Calculated properties

DyHg [Pm-3m] / DFT (PBEsol) / net magnetization: 2.31 μ_B/atom
HfTa$_2$WC$_4$ [No. 8] / vdW-DF-cx / V/N: 11.1 Å^3/atom
La2Pt2SbP [P3m1] / DFT (PBEsol) / DOS near E$_F$ (about ±0.2 eV): 0.433 states/eV per atom / shear modulus (VRH average): 39.21 GPa / VRH Young's modulus: 104.8 GPa / elastic constant C$_{11}$: 191.0 GPa / elastic constant C$_{12}$: 115.0 GPa / elastic constant C$_{13}$: 71.90 GPa
Ta$_5$Rh$_4$Pd [No. 123], (101) facet, 11.2 Å film / DFT (r2SCAN) / mean nearest-neighbour distance: 2.695 Å / distance between the top and bottom atomic planes of the slab: 10.41 Å / minimum interatomic distance: 2.618 Å
CaNi$_4$Si$_2$ [No. 136], (001) facet, 9.0 Å film / WC (remark: doubtful: it includes the strain energy of another functional's geometry) / specific surface energy: 2.05 J m⁻²
Cd$_3$ZnSe$_3$Te [No. 8] / Stillinger-Weber (force field) / lowest q = 0 optical phonon frequency ν$_{opt}$ (minus sign if imaginary): 65.54 1/cm
NaCaClBr$_2$ [No. 63], (100) facet, 8.2 Å film / SCAN+rVV10 / electron affinity: 2.33 eV
Rb$_2$RhCo$_2$S$_4$ [No. 69] / DFT (LDA) / calculated band gap E$_g$: 0.26 eV